Calculated properties

When ZrMoAl [Imma, no. 74] is calculated with r2SCAN, the absorption of a small sphere in water (400 to 700 nm) is 14 μm²/μm³ and the absorption of a small sphere in water (700 to 1350 nm) is 3.9 μm²/μm³.